Computed values

Task: estimate the DFT-PBEsol result for a (010)-oriented AgBa$_2$Sr surface (space group Pnma) (thickness t = 16.6 Å).
Answer: surface energy γ 0.41 J m-2

Q: What does DFT-PBEsol give for a (11$\bar{2}$0)-oriented CHf$_2$N$_2$V surface (space group P3m1) (thickness t = 9.4 Å)?
A: The surface energy γ is 2.98 J m-2.

Task: estimate the DFT-HSE06 result for the (110) surface of Mn2Fe3Pd3Ni2 (space group P4mm) (5.7 Å film) (remark: not the ground state; doubtful: it includes the strain energy of another functional's geometry).
Answer: surface energy γ 1.48 J m-2

Task: estimate the DFT-HSE06 result for a (100)-oriented Mo$_2$V$_7$ surface (space group C2/m) (thickness t = 9.0 Å) (remark: doubtful: it includes the strain energy of another functional's geometry).
Answer: surface energy γ 3.00 J m-2

Task: estimate the PET-OMAD-S (machine-learned potential) result for a (0001)-oriented Bi$_2$CaIn$_2$ surface (space group P6$_3$/mmc) (thickness t = 9.2 Å).
Answer: surface energy γ 0.51 J m-2

Task: estimate the DFT-PBEsol result for a (101)-oriented B$_2$Ta$_3$ surface (space group P4/mbm) (thickness t = 8.7 Å).
Answer: surface energy γ 3.95 J m-2

Q: What does DFT (LDA) give for a (11$\bar{2}$0)-oriented KRhSe$_2$ surface (space group R3m) (thickness t = 9.6 Å) (remark: doubtful: it includes the strain energy of another functional's geometry)?
A: The surface energy γ is 0.82 J m-2.

Q: What does HISS+SOC give for a (100)-oriented IrLa$_4$Ru surface (space group Cmmm) (thickness t = 9.4 Å) (remark: doubtful: it includes the strain energy of another functional's geometry)?
A: The surface energy γ is 0.68 J m-2.

Task: estimate the DFT-HSE06 result for the (010) surface of InBiO4 (space group Cmmm) (10.6 Å film) (remark: doubtful: it includes the strain energy of another functional's geometry).
Answer: surface energy γ 0.55 J m-2

Q: What does DFT-PBEsol give for a (11$\bar{2}$0)-oriented MoO$_2$Sc surface (space group R$\bar{3}$m) (thickness t = 10.6 Å) (remark: doubtful: the cells may differ in a second way, such as a distortion that only some of them made, so their differences needn't come from the stated change)?
A: The surface energy γ is 0.36 J m-2.

Q: What does PET-OMat-S (machine-learned potential) give for a (100)-oriented Pd$_7$Pt$_3$ surface (space group C2/m) (thickness t = 20.6 Å)?
A: The surface energy γ is 1.74 J m-2.

Task: estimate the MACE-MPA-0 (machine-learned potential) result for a (110)-oriented Cu$_4$NiRh surface (space group P4/mmm) (thickness t = 3.6 Å).
Answer: surface energy γ 1.59 J m-2

Q: What does vdW-DF-C09 give for a (100)-oriented Ru$_5$V$_3$ surface (space group Pbam) (thickness t = 7.8 Å) (remark: doubtful: it includes the strain energy of another functional's geometry)?
A: The surface energy γ is 3.66 J m-2.

Task: estimate the r2SCAN+SOC result for the (010) surface of Mg3Ga2Al (space group Ibam) (21.3 Å film) (remark: doubtful: it includes the strain energy of another functional's geometry).
Answer: surface energy γ 0.71 J m-2

Q: What does DFT (LDA) give for a (001)-oriented Ni$_8$SbSn$_2$ surface (space group Immm) (thickness t = 5.5 Å) (remark: doubtful: it includes the strain energy of another functional's geometry)?
A: The surface energy γ is 2.21 J m-2.

Q: What does DFT-PBEsol give for a (110)-oriented Cr$_3$Ru surface (space group P4/mmm) (thickness t = 4.0 Å) (remark: doubtful)?
A: The surface energy γ is 3.08 J m-2.

Task: estimate the MACE-MPA-0 (machine-learned potential) result for a (11$\bar{2}$0)-oriented AlB2-type hafnium diboride surface (thickness t = 7.8 Å).
Answer: surface energy γ 3.01 J m-2

Q: What does r2SCAN+SOC give for a (100)-oriented Br$_4$Cs$_2$Mg surface (space group I4/mmm) (thickness t = 5.4 Å) (remark: doubtful: it includes the strain energy of another functional's geometry)?
A: The surface energy γ is 0.15 J m-2.

Q: What does DFT-r2SCAN give for a (110)-oriented tetragonal CuZr$_2$ surface (thickness t = 9.0 Å)?
A: The surface energy γ is 1.86 J m-2.

Task: estimate the DFT-r2SCAN result for the (010) surface of AgInSeTe (space group Cc) (4.4 Å film).
Answer: surface energy γ 0.26 J m-2

Task: estimate the PET-MAD-S 1.6 (machine-learned potential) result for a (110)-oriented Bi$_2$MgSr$_2$ surface (space group Cmc2$_1$) (thickness t = 4.7 Å).
Answer: surface energy γ 0.61 J m-2

Task: estimate the PET-OMat-S (machine-learned potential) result for a (110)-oriented AgCo$_5$Ti$_4$ surface (space group P4/mmm) (thickness t = 8.4 Å).
Answer: surface energy γ 1.74 J m-2

Q: What does DFT-HSE06 give for a (100)-oriented NbSn$_2$ surface (space group I4/mcm) (thickness t = 10.3 Å) (remark: doubtful: it includes the strain energy of another functional's geometry)?
A: The surface energy γ is 1.78 J m-2.

Task: estimate the DFT-PBEsol result for the (110) surface of HfGe$_2$ (hafnium digermanide) (space group Cmcm) (thickness t = 7.3 Å).
Answer: surface energy γ 1.78 J m-2